DFT results

gallium antimonide GaSb [#216], recoil event initiated on the gallium sublattice, single 15.7 eV recoil along [-1 -0.72 0.65] in a 144-atom cell at 0 K, 4-fold Sb coordination, launched 11° from the vector to a bonded neighbour, initial line of flight passing 0.5 Å from the Sb atom 2.6 Å ahead / r2SCAN molecular dynamics / number of gallium vacancies remaining: 1 / number of antimony vacancies remaining: 0.00 / residual misplaced atom count (interstitial, shifted or anti-site): 2 / number of atoms that replaced another atom of the same element: 0.00 / distance between the initial and final positions of the primary knock-on atom (PKA): 2.9 Å